1. Rb2Ir3O8 (space group #12): r2SCAN atomic volume 16 Å³/atom
2. ZrCoZn (space group #63): r2SCAN atomic volume 15 Å³/atom